First-principles data

## rhombohedral HfTiCSe (R3m, #160)
r2SCAN results
partial DOS of Hf 5d states at EF per eV and Hf atom: 0.19
partial DOS of Ti 3d states at EF per eV and Ti atom: 0.30
partial DOS of C 2p states at EF per eV and C atom: 0.026
partial DOS of Se 4p states at EF per eV and Se atom: 0.017

## hexagonal CaPt4B (P6/mmm, #191)
r2SCAN results
absorptive part of the interband relative permittivity at 3 eV: 13
absorptive part of the interband relative permittivity at 5 eV: 4.6